Simulation summary

At the rev-vdW-DF2 level, the band of the symmetric Si-C stretch of CH3 bonded to Si (mixed with the symmetric Si-O stretch of O bonded to two Si; one mode per cell) at the reacting site before the step O-SiMe3* + ZnEt2 → O-ZnEt* + SiMe3Et (earlier: SiMe3(NMe2) binds at O-H and loses NMe2 as HNMe2) on OH-terminated α-cristobalite SiO2(101) with 4.9 single Si-OH groups per nm² (1.6 nm² per periodic cell) (remark: not checked against measurements; less sure, as it couples to atoms that were held) shows an IR band intensity per simulation cell (electric field along the surface normal) of 4.5 km/mol. According to DFT-PBEsol, the band of the antisymmetric Hf-Cl stretch of Cl bonded to Hf (one mode per cell) at the reacting site after the step O-H* + O-HfCl3* → (O)2HfCl2* + HCl (earlier: HfCl4 binds at O-H and loses Cl as HCl) on a-InGaZnO4 terminated by OH at an areal density of 6.9 nm⁻² (1.2 nm² per periodic cell) (remark: not checked against measurements; one small patch, and a learned potential made the glass; the product may have lower forms) has an IR band intensity per simulation cell (electric field along the surface normal) of 34 km/mol. At the r²SCAN+rVV10 level, the band of the skeletal bend at CH bonded to two C and Ru (mixed with the antisymmetric Ru-C stretch of CH bonded to two C and Ru; one mode per cell) at the reacting site after the step N-H* + Ru(EtCp)(dmpd) → N-Ru(EtCp)* + Hdmpd (dmpd = 2,4-dimethylpentadienyl) on β-Si3N4(0001) with 6.0 NH2 and 6.0 NH per nm² (1.5 nm² cell) (remark: not checked against measurements; the product may have lower forms) shows an IR band intensity per simulation cell (electric field along the surface normal) of 0.7 km/mol. At the r²SCAN+rVV10 level, the band of the bend of CH bonded to two C and Ru (the 5th highest in wavenumber of 6 such; 2 modes per cell) at the reacting site after the step Si-H* + RuCp2 → Si-Ru(C5H5)* + CpH on hydrogen-terminated silicon (100)-(2×1) with one hydrogen atom at each end of every dimer (1.2 nm² per periodic cell) (remark: not checked against measurements; the product may have lower forms) shows an IR band intensity per simulation cell (electric field along the surface normal) of 0.1 km/mol. At the r²SCAN+rVV10 level, the band of the O-H stretch of hydrogen-bonded OH bonded to two Al (the higher in wavenumber of 2 such; one mode per cell) at the reacting site before the step O-SiMe3* + ZnEt2 → O-ZnEt* + SiMe3Et (earlier: SiMe3(NMe2) binds at O-H and loses NMe2 as HNMe2) on hydroxyl-covered (0001) face of alpha-Al2O3 with 15.3 bridged OH groups/nm² (1.4 nm² per periodic cell) (remark: not checked against measurements) shows an IR band intensity per simulation cell (electric field along the surface normal) of 140 km/mol. According to rev-vdW-DF2, the band of the C-C stretch of CH bonded to two C and Ru (mixed with the bend of CH bonded to two C and Ru; the higher in wavenumber of 2 such; one mode per cell) at the reacting site before the step C5H5* + H* → CpH (earlier: CpH dissociates at a bond to H) on pristine Ru(0001) slab (1.0 nm² per periodic cell) (remark: not checked against measurements) has an IR band intensity per simulation cell (electric field along the surface normal) of 0.0 km/mol.